First-principles data

Calculations on the Langmuir–Hinshelwood step cyclo[C(CH)CHCHCHCH](a) + O(a) → cyclo[C(C)CHCHCHCH](a) + OH(a) over Ru(0001) with rev-vdW-DF2 yield a d(C–H) at the transition state for the bond being cleaved of 1.45 Å, a r(H···O) of the newly forming bond in the transition structure of 1.26 Å, a modulus of the imaginary harmonic frequency of the transition structure on a rigid slab of 1564 cm^-1, a net Bader charge of the adsorbate at the transition state of -1.39 e and a ZPE correction to the forward barrier of -0.14 eV.

With rev-vdW-DF2, we obtain for CH₃CH₂CH₃(a) → CH₃CH₂CH₂(a) + H(a) on the Mo(321) facet a d(C–H) at the transition state for the bond being cleaved of 1.38 Å, a modulus of the imaginary harmonic frequency of the transition structure on a rigid slab of 794 cm^-1, a net Bader charge of the adsorbate at the transition state of -0.28 e and a ZPE correction to the forward barrier of -0.16 eV.

With rev-vdW-DF2, we obtain for the reaction RhCp(CO)2* → Rh(cyclo[CCHCHCHCH])(CO)2* + H* on Rh(111) precovered with 12.7 H per nm² (1.57 nm² cell) a d(C–H) at the transition state for the bond being cleaved of 1.52 Å, a modulus of the imaginary harmonic frequency of the transition structure on a rigid slab of 686 cm^-1, a net Bader charge of the adsorbate at the transition state of -0.05 e and a ZPE correction to the forward barrier of -0.19 eV.

With rev-vdW-DF2, we obtain for the CH₂NCH* + O* → CH₂NC* + OH* step on the (111) surface of Cu a d(C–H) at the transition state for the bond being cleaved of 1.27 Å, a r(H···O) of the newly forming bond in the transition structure of 1.36 Å, a modulus of the imaginary harmonic frequency of the transition structure on a rigid slab of 1175 cm^-1, a net Bader charge of the adsorbate at the transition state of -0.97 e and a ZPE correction to the forward barrier of -0.15 eV.

With rev-vdW-DF2, we obtain for the reaction CH3CH2C* → CH3CHC* + H* on Ir(111) a d(C–H) at the transition state for the bond being cleaved of 1.56 Å, a modulus of the imaginary harmonic frequency of the transition structure on a rigid slab of 682 cm^-1, a net Bader charge of the adsorbate at the transition state of -0.19 e and a ZPE correction to the forward barrier of -0.14 eV.

With rev-vdW-DF2, we obtain for the reaction cyclo[C(CHCH)CHCHCHCH]* → cyclo[C(CHC)CHCHCHCH]* + H* on Ni(111) a d(C–H) at the transition state for the bond being cleaved of 1.77 Å, a modulus of the imaginary harmonic frequency of the transition structure on a rigid slab of 712 cm^-1, a net Bader charge of the adsorbate at the transition state of -0.75 e and a ZPE correction to the forward barrier of -0.12 eV.

Calculations on the reaction Co(acac)3* → Co(CH3C(O)CHC(CH2)O)(acac)2* + H* on Si-terminated CoSi2(111) (acac: acetylacetonate) with rev-vdW-DF2 yield a d(C–H) at the transition state for the bond being cleaved of 1.49 Å, a modulus of the imaginary harmonic frequency of the transition structure on a rigid slab of 1218 cm^-1, a net Bader charge of the adsorbate at the transition state of -1.35 e and a ZPE correction to the forward barrier of -0.15 eV.

Calculations on the CH₂NH* → CHNH* + H* step on the Al-terminated γ-TiAl(110) slab with rev-vdW-DF2 yield a d(C–H) at the transition state for the bond being cleaved of 1.45 Å, a modulus of the imaginary harmonic frequency of the transition structure on a rigid slab of 678 cm^-1, a net Bader charge of the adsorbate at the transition state of -1.87 e and a ZPE correction to the forward barrier of -0.12 eV.

Calculations on the elementary step *CH₂C → *CHC + *H on the Si/Ti-terminated (131) facet of TiSi₂ (C54 structure, a < b < c) with rev-vdW-DF2 yield a d(C–H) at the transition state for the bond being cleaved of 1.72 Å, a modulus of the imaginary harmonic frequency of the transition structure on a rigid slab of 665 cm^-1, a net Bader charge of the adsorbate at the transition state of -1.75 e and a ZPE correction to the forward barrier of -0.18 eV.

Calculations on the loss of one H atom from adsorbed Ir(C₂H₅)(CO)₃ to the Al/Ir-terminated IrAl(110) surface, leaving Ir(C₂H₄)(CO)₃* and H* with rev-vdW-DF2 yield a d(C–H) at the transition state for the bond being cleaved of 1.53 Å, a modulus of the imaginary harmonic frequency of the transition structure on a rigid slab of 763 cm^-1, a net Bader charge of the adsorbate at the transition state of -0.94 e and a ZPE correction to the forward barrier of -0.14 eV.

With rev-vdW-DF2, we obtain for C–H scission of CpH* to (Cp)* and H* over the CoAl(110) facet terminated by aluminum and cobalt a d(C–H) at the transition state for the bond being cleaved of 1.46 Å, a modulus of the imaginary harmonic frequency of the transition structure on a rigid slab of 829 cm^-1, a net Bader charge of the adsorbate at the transition state of -0.70 e and a ZPE correction to the forward barrier of -0.15 eV.